Simulation summary

SrPbSe2 (space group P4/mmm)
functional: WC
effective mass of electrons: 0.14 m_e

rhombohedral Al4C3, uniaxial [11-20] strain of +2%
functional: GW (G0W0 from HSE06)
calculated direct gap E_g,dir: 2.975 eV